Simulation summary

## ordered AlP$_{0.5}$As$_{0.5}$ in R3m
HSE06 results
calculated band-gap energy: 2.11 eV

## ordered LiTa$_{0.5}$Nb$_{0.5}$O$_{3}$ in R3, uniaxial strain ∥ [1$\bar{1}$00]: +4.5%, transverse dimensions constant
PBEsol results
electron band mass: 0.87 m₀

## InOH in Fddd
SevenNet-0+D3(BJ) (machine-learned potential) results
ΔE$_{f}$: -0.78 eV per atom

## ordered Hf$_{0.75}$Zr$_{0.25}$O$_{2}$ in P$\bar{4}$2m, -2% axial strain in the [001] direction
LDA results
mean atomic volume: 10.4 Å³/atom